First-principles data

We ran WC on Pb<sub>3</sub>SnRu<sub>2</sub>O<sub>9</sub> (P4/mmm) (+2% biaxial strain in the (100) plane) and found that its magnetic moment per atom is 0.21 μ_B/atom.
We ran GGA-PBE on InLuO<sub>3</sub> (R32) and found that its electron effective mass m* is 0.27 m_0.